Formula  Space group  Case  Theory  Result
ScZr2Sb  Cmcm  -  DFT (r2SCAN)  formation enthalpy -0.6 eV per atom
rhombohedral dibismuth tritelluride  R-3m  (0001) face  r²SCAN+rVV10  specific surface energy 0.1 J/m2